DFT results

NaSrPbLaTi₄O₁₂ in P4̄2m; PBE (remark: doubtful: the cell and its end members may not have kept one structure); NaSr₂LaTi₄O₁₂–NaPb₂LaTi₄O₁₂ mixing energy (P4̄2m endmembers as reference) 1.446 meV per atom